Compound & Symmetry & Functional & Remark & Result \\
\hline
MnO & R3m & DFT-PBEsol & - & net magnetic moment 0.0 μB/atom \\
InV3 & #223 & DFT-PBEsol & doubtful: the cell is unstable against strain in DFT & elastic constant C11 181.4 GPa; elastic constant C12 160.2 GPa; elastic constant C44 -15.28 GPa \\